| Formula | Space group | System | Method | Remark | Result | experiment |
|---|---|---|---|---|---|---|
| Gd7ZrTa8O32 | C2 | - | DFT (r2SCAN) | the magnetic order is undecided | net magnetization 0.42 μB/atom | - |
| TiW4C5(10-13) slab | P-6m2 | - | DFT (r2SCAN) | - | surface energy per unit area 3.61 J/m2 | - |
| LuScAl2O6 | Pmc2_1 | - | DFT (r2SCAN) | - | shear modulus G 128 GPa; tensile modulus 323 GPa | - |
| Ta3Co16 | P6_3/m | - | DFT (r2SCAN) | - | bulk modulus B0 204 GPa | - |
| YTi17Ir18 | P4/mmm | - | DFT (r2SCAN) | - | crystal density 13.32 g/cc; decomposition energy ΔEd (compound minus competing phases) 39 meV per atom; atomisation energy per atom 6.81 eV per atom; DOS(EF) 0.78 per eV per atom | - |
| Al2O3 | P-31m | - | hybrid DFT (HSE06) | - | calculated band gap 4.42 eV | Al2O3 (phase not stated): band gap 8.7 eV (approximate value) |
| V2O5 | P4/n | element: Li | the filling of voids (r²SCAN) | - | moles of Li atoms taken up per mole of host formula units 1 | - |
| ZrSnSeS2 | Pnma | - | hybrid DFT (HSE06) | - | calculated band gap 1.41 eV | - |
| Sr2CaO3 | Fddd | - | r²SCAN+rVV10 | - | crystal density 4.60 g/cc; decomposition energy ΔEd (compound minus competing phases) 26 meV per atom; atomisation energy per atom 5.54 eV per atom | - |
| Y7ScO12 | C2/c | interstitial H | DFT (r2SCAN) | - | binding energy of a single interstitial H atom -1.95 eV; relaxation volume Ω_rel of an interstitial hydrogen atom 4.5 Å^3; change in total magnetization of the cell upon insertion of one H atom 1 μB | - |
| Li4HgCdSn2S8 | P1 | (001) surface | band alignment in G0W0 (on r²SCAN's bands) | about 0.5 eV less on a face of like energy | G0W0 ionization potential 7.78 eV; electron affinity χ at the G_0W_0 level 4.48 eV | - |
| Ge2SeS3 | P2/c | - | r²SCAN+rVV10 | - | formation energy per atom -0.34 eV per atom | - |
| 2H-CuScO2(10-10) slab | P6_3/mmc | - | DFT (r2SCAN) | - | ionisation energy 4.91 eV | - |
| Ca2CdO3 | Fddd | La_Ca | a hydrogen-like model (on r²SCAN's band mass) | a hydrogen-like estimate | La donor level below the conduction band minimum (HSE06) 0.02 eV; deepest defect energy level above the VBM or below the CBM, whichever is closer (DFT-HSE06) 0.02 eV | - |
| InAlSeS | C2/c | - | DFT (r2SCAN) | - | crystal density 3.83 g/cc; decomposition energy ΔEd (compound minus competing phases) 58 meV per atom; atomisation energy per atom 3.74 eV per atom | - |
| MoPoO5 | P2_1/c | - | DFT (r2SCAN) | - | net magnetization 0.00 μB/atom | - |